{"formula": "Rh growth on Rh(111) by thermal ALD, half-cycle A: Rh(acac)(CO)2, half-cycle B: Si2H6", "case": "doses: 10 Pa for 2 s then 100 Pa for 10 s, with 5 s purges, acac: acetylacetonate", "xc": "a mean-field microkinetic model on r2SCAN+rVV10//rev-vdW-DF2 (worse than guessing on published processes)", "remark": "this model missed its lab check; the model has no sink for the precursor's carbon, so any that stays limits growth; saturation is unsure, as dense layers rebuild the surface; the slab's lower magnetic state isn't used; unlimited, CVD-like growth from an endless supply of gas, with solid Si favoured", "net growth per cycle of rhodium at a deposition temperature of 300 °C [atoms/nm²]": 0.42}
{"formula": "gaseous CHFI2⁺", "case": "doublet, rearranged, cation of: fluorodiiodomethane", "xc": "ωB97X-D3(BJ)", "zero-point vibrational energy (ZPVE) [eV]": 0.538, "smallest harmonic wavenumber [cm⁻¹]": 148, "highest vibrational frequency in the harmonic approximation [cm⁻¹]": 3188}